Calculated properties

Formula; Symmetry; Functional; Energy of mixing from GaSb and AlSb in the F-43m structure [meV/atom]
cubic AlGa3Sb4; P-43m, no. 215; LDA; 3.361